| crystal | symmetry | case | theory | remark | result |
|---|---|---|---|---|---|
| Si(100)-(2×1), with one H on each dimer atom | - | etch step H2O2(g) → H2O (near the surface, with no covalent bond to it) + O (on the site's own Si and its neighbour Si), with the surface's Si-Si (the named bond) parted (the first reaction of H2O2 near the Si-Si dimer bond of (*O)(*Si)(*SiH)SiH; O inserted in one of its back bonds), 1.18 nm² cell | HSE06-D3(BJ)//r2SCAN+rVV10 with a ωB97M-V cluster correction | not checked against measurements | E_ads of the reactant prior to reaction (more negative = stronger binding) -0.33 eV; reaction energy from the separated reactants to the product -5.93 eV |
| Si substituting for Mo at the asymmetric 60° grain boundary (-9 3 4)/(-5 -1 20) in C11b MoSi2 | - | lowest arrangement found, 1.66 antisite atoms per nm² | PBEsol + Landauer transport | the same calculation in r2SCAN missed its lab check on pure metals' clean boundaries; sensitive to the cell, as the crystal has few channels | area-normalized resistance 47.9 fΩ m²; 1 − T̄ for electrons incident from the (-9 3 4) grain (T̄ = mean transmission probability) 85.9 %; 1 − T̄ for electrons incident from the (-5 -1 20) grain (T̄ = mean transmission probability) 88.4 %; conductance per area from the Landauer formula 0.01820 ×10¹⁵ S/m² |
| gas-phase dissociative electron attachment e⁻ + BMe(OiPr) → BMe + OiPr⁻ | - | - | B2GP-PLYP-D3(BJ)//ωB97X-D3(BJ) | not checked against measurements | thermochemical threshold at 0 K 3.09 eV |
| Ti | P63/mmc, no. 194 | shear displacement of 1/3[-12-10] across the (10-10) slip plane, under 3% tensile strain along the plane's normal, counting the work against that constant stress | r2SCAN meta-GGA | not checked against measurements; a lower, probably false magnetic state was set aside; this method probably overstates the magnetism; the true top may lie between two points | unstable SFE with out-of-plane relaxation only 230 mJ/m²; fraction of the full slip at which the generalized stacking fault energy peaks, relaxed only along the normal 0.32 |
| non-crystalline InGaZnO4 formed by cooling at 270 kelvin per picosecond | - | Ga atom (bonded to 5 O; 3.87 Å from the defect) at interstitial H (charge +1; as a hydroxyl; nearest metals Ga at 2.3 Å, Zn at 2.5 Å, Zn at 2.7 Å, In at 2.8 Å and In at 3.5 Å) | r2SCAN meta-GGA | such values missed their lab check; a learned potential made the glass; includes a lasting rearrangement of the glass | ⁷¹Ga QCC (C_Q) -13.2 MHz; electric field gradient asymmetry parameter 0.52 |
| ZrCuGa intermetallic | P63/mmc, no. 194 | r2SCAN structure | LAK | the lattice has imaginary phonons at 295 K in one or more functionals | average carrier speed at the Fermi level 4.58 ×10⁵ m/s |
| monoclinic (P21/c) HfO2 with Al on 6.25% of the cation sites and compensating vacancies on 1.56% of the O sites | - | clamped to the polar phase's (001) plane at +1% biaxial strain, in its own lowest orientation, one quasi-random Hf30Al2O63 cell | DFT-LDA | not checked against measurements | total energy relative to the ferroelectric orthorhombic (Pca2_1) film -43.6 meV per formula unit |
| freestanding (011)-oriented Hf0.5Zr0.5O2 thin film 8 cation layers thick, cut from the ferroelectric orthorhombic Pca2_1 phase | - | polar axis c, Hf and Zr in alternate planes, with 3 HCl taken up on each face per 37 Å² cell | r2SCAN+rVV10 | not checked against measurements; it may have no barrier to the lower form; only metastable | ECN of cation layer 1 from the P+ surface 6.0; ECN of cation layer 2 from the P+ surface 6.9; ECN of cation layer 3 from the P+ surface 6.4; ECN of cation layer 4 from the P+ surface 6.5; ECN of cation layer 5 from the P+ surface 6.4; ECN of cation layer 6 from the P+ surface 6.5 |
| Zn substitution for Co at the Σ11 (113)[1-10] symmetric tilt GB in fluorite CoSi2 | - | one solute atom per 0.94 nm² | DFT (PBEsol) | not checked against measurements | E_seg,min (from a substitutional site in bulk CoSi2, negative if bound) -0.37 eV |
| clean Cu(111) surface | - | reaction Ru(tmm)(CO)3 → Ru(tmm)(CO)2* + CO* (Ru(tmm)(CO)3 = tricarbonyl(trimethylenemethane)ruthenium) at a full inhibitor layer of 1-octanethiol (bound by OctSH → C8H17S* + ½ H2; 6.1 per nm²), 1.48 nm² cell | rev-vdW-DF2//r2SCAN+rVV10 | not checked against measurements; a surface atom is drawn up, over an unknown barrier; an inhibitor lifts off the surface, over an unknown barrier; from a constrained structure, not a true saddle; includes a rearrangement of the surface; the inhibitors move aside, over an unknown barrier | saddle-point energy relative to the isolated reactants 5.01 eV; activation energy from the adsorbed state 5.29 eV; ΔETS, inhibited minus uninhibited surface, each at its best site 5.08 eV |
| butanal adsorbed on amorphous SiO2 with 2.1 OSiMe3 and 2.1 OH per nm² | - | coverage 0.69 per nm², intact | ωB97M-V//r2SCAN+rVV10 | not checked against measurements; one small patch, and a learned potential made the glass; the surface is metastable, as it has a lower form; at best metastable, as a reacted form is lower in r2SCAN+rVV10 | adsorption energy, defined as E(adsorbate/surface) − E(surface) − E(free adsorbate) -0.78 eV |
| the aqueous cleavage of the Ge-H bond of GeH2(GeH3)-H (a cluster model of germanium) by water | - | 3 further explicit waters, in pure water, direct path with no adduct | r2SCAN-D4/SMD//B3LYP-D4 | this method missed its lab check; ωB97M-V's barriers for Ge and SiGe are far above those from measured etch rates | maximum Gibbs energy rise from the reactants or any minimum to a later transition state at 25 °C 167.7 kJ/mol; decadic logarithm of the Eyring–Polanyi rate per bond in s⁻¹ at 25 °C in neat water -16.6 |
| amorphous indium gallium zinc oxide with an atomic ratio of In:Ga:Zn = 2:1:2 | - | Zn atom (bonded to 3 O and 1 H; to 4 O without the defect; 1.87 Å from the defect) at an O vacancy holding one H (charge -1; as H on metal; the missing O was bonded to 1 In, 1 Ga and 1 Zn; nearest metals Ga at 1.9 Å, Zn at 1.9 Å, In at 2.2 Å, In at 3.5 Å and Ga at 3.5 Å) | LAK on r2SCAN geometries | such values missed their lab check; a learned potential made the glass; it may ionize in a larger cell; metals trap two of the electrons, and in HSE06 such forms are almost never as stable as charge +1; the sign means little, as η is near 1 | ⁶⁷Zn quadrupolar coupling constant C_Q 29.3 MHz |
| gas-phase dissociative ionization e⁻ + Sr(allyl)2 → Sr(allyl)⁺ + allyl + 2 e⁻ | - | - | CCSD(T)//ωB97X-D3(BJ) | not checked against measurements | thermochemical threshold at 0 K 7.40 eV |
| amorphous In2O3 | - | O atom (bonded to 3 In at 2.07 to 2.14 Å), defect-free, quenched sample 3 | HSE06 on r2SCAN geometries | such values missed their lab check; a learned potential made the glass | ¹⁷O quadrupole coupling C_Q (eQV_zz/h) 1.48 MHz |
| lone Ni adatom on a suspended 1H-MoS2 sheet, one layer thick, strained 4% in biaxial tension, with two nearest S vacancies on opposite surfaces | - | - | r2SCAN+rVV10 | this method missed its lab check | maximum binding energy over all sites, relative to the free atom (positive = bound) 4.31 eV; saddle-point energy for passing through, measured from the free-atom limit -3.96 eV; lowest-energy-site energy with respect to bulk nickel 0.54 eV; ΔETS for passing through the sheet (ref. bulk Ni) 0.89 eV; relative energy of the deepest site (zero: adatom on pristine sheet) -0.87 eV; energy of the penetration transition state referenced to the adatom on the pristine sheet -0.52 eV |
| alpha-GeTe | - | Sn_Te center, with the pure elements as reservoirs | HSE06 hybrid DFT | not checked against measurements | formation energy for EF in the middle of the band gap 0.92 eV; thermodynamically stable charge state at EF = E_VBM + Eg/2 -2 e; charge-state 0 formation energy (EF at the VB maximum) 1.61 eV; charge-state -1 formation energy (EF at the VB maximum) 1.63 eV; charge-state -2 formation energy (EF at the VB maximum) 1.65 eV |
| amorphous indium gallium zinc oxide with an atomic ratio of In:Ga:Zn = 4:2:3 | - | O atom (bonded to 4 In; 3.17 Å from the defect) at interstitial H (charge +1; as a hydroxyl; nearest metals In at 2.6 Å, In at 2.7 Å, Zn at 2.9 Å, In at 3.2 Å and In at 3.3 Å) | r2SCAN meta-GGA | such values missed their lab check; a learned potential made the glass | ¹⁷O quadrupole coupling C_Q (eQV_zz/h) 2.46 MHz; electric field gradient asymmetry parameter 0.25 |
| Mg-doped antipolar orthorhombic Pbca HfO2 with 3.12% Mg on the cation sites and 1.56% charge-compensating O vacancies on the O sites | - | clamped to the polar phase's (001) plane at +3% biaxial strain, in its own lowest orientation, one quasi-random Hf31MgO63 cell | r2SCAN+rVV10 | - | unit-cell volume per cation site 33.89 Å³; mean biaxial stress (tension positive) 10.7 GPa |
| amorphous Si3N4 with 4.3 NH2 and 4.3 NH per nm², carrying the product of Mo(CO)6 → Mo(CO)5* + CO | - | reaction Mo(CO)5* + H2 → Mo(CO)4(H2)* + CO, 1.16 nm² cell | optB88-vdW//r2SCAN+rVV10 | not checked against measurements; its edge-sharing tetrahedra may be unusually reactive; one patch of a glass that a learned potential made; the ligand could probably leave far faster unaided; the slab has a lower form | activation energy from the adsorbed state 1.44 eV; saddle-point energy relative to the isolated reactants 1.30 eV |
| gas-phase dissociative ionization e⁻ + SiF3(StBu) → SiF3 + StBu⁺ (rearranged) + 2 e⁻ | - | - | r2SCAN-D4//ωB97X-D3(BJ) | not checked against measurements | thermochemical threshold at 0 K 10.14 eV |
| reaction Rh(EtCp)(chd)* → Rh(chd)* + (EtCp)* on Rh(111) | - | chd: 1,3-cyclohexadiene | RPBE//rev-vdW-DF2 | the path may rise further; only an estimate, as no saddle converged | transition-state energy referenced to the vapor-phase reactant 1.19 eV |
| transition state of the gas-phase reaction Ru(cyclo[CHCHCHCHN])(EtCp) + C6H5OH → Ru(OC6H5)(EtCp) + cyclo[CHCHCHCHNH] | - | singlet path; second reactant: a molecular model of a phenolic hydroxyl; surface modeled: an oxidised carbon mask, or a resist | ωB97X-D3(BJ) | - | unsigned imaginary frequency νi 1087 cm⁻¹; Hirshfeld charge of the first reactant fragment 0.15 e |
| a-Ta2O5 with a surface OH coverage of 4.7 per nm² | - | reaction O-H* + Mo(C6H6)2 → O-Mo(C6H6)(C6H6·H)*, 1.27 nm² cell | HSE06-D3(BJ)//r2SCAN+rVV10 | not checked against measurements; a structure isn't fully relaxed; one patch of a glass that a learned potential made; the slab has a lower form | energy change of reaction from isolated reactants to adsorbed products -1.22 eV |